Calculated properties

Compound & Space group & System & Method & Remark & Net moment [μB/atom] \\
\hline
Zn3Ir3Co2 intermetallic & #59 & superlattice with 2/2 periodicity & HSE06 hybrid DFT & doubtful: the cell isn't fully relaxed & 0.6 \\
Hf8VMo intermetallic & #10 & superlattice with 1/1 periodicity & AM05 & - & 0.2 \\